Calculated properties

| Compound | Space group | Case | Theory | Remark | Result |
|---|---|---|---|---|---|
| amorphous Ga-Zn-O with Ga:Zn = 1:5 | - | O atom (bonded to 1 Ga and 3 Zn at 1.83 to 2.18 Å), quenched, defect-free, sample ID 1 | r2SCAN with semicore states | such values missed their lab check; a learned potential made the glass | quadrupole coupling C_Q of ¹⁷O -2.97 MHz |
| cubic scandium trialuminide | Pm3̄m, #221 | manganese on the scandium site | RPBE | - | local magnetic moment of the Mn defect atom along the cell's 3.15 μB |
| C-type yttrium oxide | - | fluorine on the oxygen site next to nitrogen on the oxygen site, most stable configuration of each charge state | hybrid DFT (HSE06) | its two charges lie on unlike sites or axes; not checked against measurements | transition level above valence band (+1/0) 2.13 eV; pressure coefficient of the transition level's height above the valence band (+1/0) -1 meV/GPa; pressure coefficient of the transition level's depth below the conduction band (+1/0) 30 meV/GPa |
| gaseous Nb(CH3C(CH2)(CH3)N)(N(CH3)2)3 | - | - | ωB97X-D3(BJ) | - | dipole moment 1.50 D |
| S substituting for Al at the coincidence interface of Al3Sc(111) with Ti(0001) | - | one solute atom per 0.87 nm², matched at 1:4 surface cells, rotated by 0°, Ti strained by -1.6% and -1.6% | RPBE | the same calculation in r2SCAN missed its lab check; an idealized interface, with no sites tried inside the Ti; the conductor would break within itself first | Rice-Wang change in the work of separation per solute atom (negative if embrittling) (solute on the Al3Sc fracture surface) -0.48 eV |
| cubic boron nitride | F4̄3m, #216 | zirconium on the boron site, defect charge +1, carrier-phonon scattering not included | PBEsol (partly with r2SCAN force constants) + T-matrix and Boltzmann transport | the same calculation in r2SCAN missed its lab check on dopants that give free carriers; the defect's scattering is probably a little low; from a small supercell, whose images affect the defect strongly | lattice thermal conductivity at 300 K (1e17 defects/cm³) 862 W/(m K); lattice thermal conductivity at 300 K (1e18 defects/cm³) 822 W/(m K); lattice thermal conductivity at 300 K (1e19 defects/cm³) 650 W/(m K); lattice thermal conductivity at 300 K (1e20 defects/cm³) 280 W/(m K); lattice thermal conductivity at 300 K (1e21 defects/cm³) 66.4 W/(m K) |
| clean (0001) surface of ruthenium | - | reaction Ru(chd)(CO)3 → Ru(chd)(CO)3* (between the inhibitors; Ru(chd)(CO)3 = tricarbonyl(1,3-cyclohexadiene)ruthenium) at a full inhibitor layer of (dimethylamino)trimethylsilane (bound by SiMe3(NMe2) → SiC5H14N* + ½ H2; 1.9 per nm²), 1.57 nm² supercell, gas pressure 10 Pa | transition-state theory on rev-vdW-DF2//r2SCAN+rVV10 | not checked against measurements; from a constrained structure, not a true saddle; the inhibitors move aside, over an unknown barrier; the top may be a constrained point on the way into the layer; with estimated vibrations | log10 of the net rate per site in s⁻¹, ignoring competing reactions (150 °C) 0.0; log10 of the net rate per site in s⁻¹, ignoring competing reactions (250 °C) -0.4; log10 of the net rate per site in s⁻¹, ignoring competing reactions (350 °C) -0.6 |
| neutral Ne atom interacting with a neutral Pt atom in vacuum | - | b = 0 trajectory on the lowest electronic state found, as a function of relative translational energy | scalar-relativistic r2SCAN | not checked against measurements; lacks spin-orbit coupling, which matters here | distance of closest approach (at 1 eV) 2.003 Å; distance of closest approach (at 3 eV) 1.694 Å; distance of closest approach (at 10 eV) 1.437 Å; distance of closest approach (at 30 eV) 1.217 Å; distance of closest approach (at 100 eV) 0.969 Å |
| amorphous Al₂O₃ surface with an OH density of 7.2 nm⁻² | - | reaction O-[C5H15N2Si]* + MoO2Cl2 → O-MoO2Cl* + [C5H15N2Si]Cl at a full inhibitor layer of tris(dimethylamino)(methyl)silane (bound by SiMe(NMe2)3 + H* → SiC5H15N2* + C2H7N; 1.8 per nm²), less one molecule per cell,, 1.11 nm² supercell, gas pressure 10 Pa | transition-state theory on HSE06-D3(BJ)//r2SCAN+rVV10 | not checked against measurements; an unconfirmed saddle; one patch of a glass that a learned potential made; the slab has a lower form; with estimated vibrations | log10 of the net rate per site in s⁻¹, ignoring competing reactions (250 °C) 1.9; log10 of the net rate per site in s⁻¹, ignoring competing reactions (400 °C) 2.0; log10 of the net rate per site in s⁻¹, ignoring competing reactions (550 °C) 1.5 |
| cubic rhodium aluminide | Pm3̄m, #221 | freestanding 0.77-nm-thick (111)-oriented thin film, 9-atomic-layer slab, Al termination on both surfaces, 300 K, current ∥ [101̄], atomic-sphere projection | DFT (r2SCAN) | - | share of the ballistic conductance (layer 1 from the top, Al) 5.0 %; share of the ballistic conductance (layer 2 from the top, Rh) 22.5 %; share of the ballistic conductance (layer 3 from the top, Al) 2.8 %; share of the ballistic conductance (layer 4 from the top, Rh) 18.8 %; share of the ballistic conductance (layer 5 from the top, Al) 1.9 % |
| low-density amorphous InGaZnO₄ (5.24 g/cm³) | - | O atom (bonded to 1 In, 1 Ga and 2 Zn; 3.94 Å from the defect) at interstitial H (charge -1; as H on metal; nearest metals Zn at 1.6 Å, Zn at 1.7 Å, Ga at 2.7 Å, Zn at 3.1 Å and In at 3.1 Å) | DFT (r2SCAN) | such values missed their lab check; a learned potential made the glass; usually not the lowest form at this charge | quadrupole coupling C_Q of ¹⁷O 2.33 MHz; field-gradient asymmetry η 0.34 |
| the gas-phase dissociation MoCl5(OMe2)⁻ → MoCl4(OMe2)⁻ + Cl | - | - | ωB97M-V//ωB97X-D3(BJ) | not checked against measurements; far from the other functionals | dissociation energy at 0 K 2.93 eV |
| NiAl(110) with 1.1 Cl per nm² on the terrace | - | etch step *Ni + *Cl → NiCl(g) (the Ni is an adatom, and takes Cl from the terrace), surface unit cell of 0.92 nm² | RPBE//r2SCAN+rVV10 | not checked against measurements; another form of the site takes a further ligand with no barrier; the open-shell product is less sure | reaction energy (to the separated products) 2.18 eV |
| gas-phase dissociation Ta(OEt)2⁻ → Ta(OEt) + OEt⁻ | - | - | ωB97M-V//ωB97X-D3(BJ) | not checked against measurements; a ground state's spin is unsure | dissociation energy at 0 K 4.13 eV |
| rocksalt SrO/BaO (001) superlattice | - | repeat unit of 2 then 2 cation planes, zero applied stress, space group P4/nmm, axes a ≤ b of the pseudocubic cell | PBEsol on r2SCAN+rVV10 geometries | not checked against measurements | mean Born effective charge of Sr along a 2.38 e; mean Born effective charge of Sr along b 2.38 e; mean Born effective charge of Sr along c 2.53 e; mean Born effective charge of Ba along a 2.87 e; mean Born effective charge of Ba along b 2.87 e; mean Born effective charge of Ba along c 2.59 e |
| the gas-phase dissociative electron attachment e⁻ + InBr3(NHMe2) → InBr2(NHMe2)⁻ + Br | - | - | PBE0-D3(BJ)//ωB97X-D3(BJ) | not checked against measurements | thermochemical threshold energy at 0 K 0.82 eV |